Computed values

compound & symmetry & method & calculated least direct gap by G0W0 with spin-orbit coupling [eV] & calculated excess of the least direct gap over the band gap by G0W0 with spin-orbit coupling [eV] \\
\hline
CsSiBr3 & R3m, rhombohedral & G₀W₀@r2SCAN (with r2SCAN's spin-orbit coupling added) & 2.15 & 0.00 \\
PbB2O3F2 & P31m, trigonal & G₀W₀@r2SCAN (with r2SCAN's spin-orbit coupling added) & 7.68 & 0.07 \\
PbF4 & I4/mmm & G₀W₀@r2SCAN (with r2SCAN's spin-orbit coupling added) & 5.44 & 0.42 \\
RbCl3 & Pnma & G₀W₀@r2SCAN (with r2SCAN's spin-orbit coupling added) & 5.64 & 0.08 \\
LiBTe2 & I-42d, tetragonal & G₀W₀@r2SCAN (with r2SCAN's spin-orbit coupling added) & 2.15 & 0.00 \\
Bi2TlRbS4 & C2, monoclinic & G₀W₀@r2SCAN (with r2SCAN's spin-orbit coupling added) & 1.81 & 0.03 \\
Zn2SeCl2 & C2, monoclinic & G₀W₀@r2SCAN (with r2SCAN's spin-orbit coupling added) & 4.19 & 0.00 \\
BiKP2Se6 & P2_1, monoclinic & G₀W₀@r2SCAN (with r2SCAN's spin-orbit coupling added) & 2.22 & 0.06 \\
alpha-As2Te3 & - & G₀W₀@r2SCAN (with r2SCAN's spin-orbit coupling added) & 0.70 & 0.03 \\
AuSrSeF & Cmme, orthorhombic & G₀W₀@r2SCAN (with r2SCAN's spin-orbit coupling added) & 2.15 & 0.15 \\
V2SrTl4O8 & I4_1/a, tetragonal & G₀W₀@r2SCAN (with r2SCAN's spin-orbit coupling added) & 4.42 & 0.07 \\
SnSO4 & Pnma, orthorhombic & G₀W₀@r2SCAN (with r2SCAN's spin-orbit coupling added) & 6.68 & 0.16 \\